1. SnNbF6 (space group I4/mmm): r2SCAN+rVV10 theoretical density 4.42 g/cm3, formation energy ΔEcp relative to the most competing phases 99 meV atom⁻¹, cohesive energy (E_coh) 4.84 eV atom⁻¹
2. CrSe (space group P4/nmm): r2SCAN+rVV10 theoretical density 5.06 g/cm3, formation energy ΔEcp relative to the most competing phases 194 meV atom⁻¹, cohesive energy (E_coh) 3.74 eV atom⁻¹, D(EF) 0.14 per eV per atom; vs measured: CrSe (P63/mmc): density 6.1 g/cm³
3. AlSi5B23 (space group P1): r2SCAN+rVV10 theoretical density 2.45 g/cm3, formation energy ΔEcp relative to the most competing phases 19 meV atom⁻¹, cohesive energy (E_coh) 5.98 eV atom⁻¹
4. TiTa2AgZnSn2Ge (space group I4): DFT-r2SCAN theoretical density 10.06 g/cm3, formation energy ΔEcp relative to the most competing phases 103 meV atom⁻¹, cohesive energy (E_coh) 4.58 eV atom⁻¹, D(EF) 0.40 per eV per atom
5. LaYTa2O8 (space group C2): DFT-r2SCAN theoretical density 7.62 g/cm3, formation energy ΔEcp relative to the most competing phases 18 meV atom⁻¹, cohesive energy (E_coh) 7.41 eV atom⁻¹
6. CuVO3 (space group R3c): DFT-r2SCAN theoretical density 5.45 g/cm3, formation energy ΔEcp relative to the most competing phases 62 meV atom⁻¹, cohesive energy (E_coh) 5.27 eV atom⁻¹
7. TiTa2O7 (space group Pnma): r2SCAN+rVV10 theoretical density 7.60 g/cm3, formation energy ΔEcp relative to the most competing phases 24 meV atom⁻¹, cohesive energy (E_coh) 7.34 eV atom⁻¹
8. Y2NbO5 (space group Pnma): DFT-r2SCAN theoretical density 5.21 g/cm3, formation energy ΔEcp relative to the most competing phases 107 meV atom⁻¹, cohesive energy (E_coh) 7.04 eV atom⁻¹
9. Ca2TaTe4 (space group Immm): DFT-r2SCAN theoretical density 5.38 g/cm3, formation energy ΔEcp relative to the most competing phases 156 meV atom⁻¹, cohesive energy (E_coh) 4.15 eV atom⁻¹, D(EF) 0.08 per eV per atom
10. Ce2MnSe4 (space group P21): DFT-r2SCAN theoretical density 5.73 g/cm3, formation energy ΔEcp relative to the most competing phases 54 meV atom⁻¹, cohesive energy (E_coh) 4.84 eV atom⁻¹
11. BeB2O4 (space group Pc): DFT-r2SCAN theoretical density 3.20 g/cm3, formation energy ΔEcp relative to the most competing phases 37 meV atom⁻¹, cohesive energy (E_coh) 6.60 eV atom⁻¹
12. Ca7B2 (space group P31m): DFT-r2SCAN theoretical density 1.58 g/cm3, formation energy ΔEcp relative to the most competing phases 104 meV atom⁻¹, cohesive energy (E_coh) 3.02 eV atom⁻¹, D(EF) 0.45 per eV per atom
13. Mn6IrGe (space group Fm-3m): DFT-r2SCAN theoretical density 8.71 g/cm3, formation energy ΔEcp relative to the most competing phases 49 meV atom⁻¹, cohesive energy (E_coh) 4.01 eV atom⁻¹, D(EF) 0.79 per eV per atom
14. Ni3IrSb8 (space group P2/m): DFT-r2SCAN theoretical density 8.61 g/cm3, formation energy ΔEcp relative to the most competing phases 29 meV atom⁻¹, cohesive energy (E_coh) 3.70 eV atom⁻¹, D(EF) 0.35 per eV per atom
15. CrSbO4 (space group I41md): r2SCAN+U theoretical density 6.08 g/cm3, formation energy ΔEcp relative to the most competing phases -120 meV atom⁻¹
16. Cu3MnO4 (space group Cc): r2SCAN+U theoretical density 6.21 g/cm3, formation energy ΔEcp relative to the most competing phases 111 meV atom⁻¹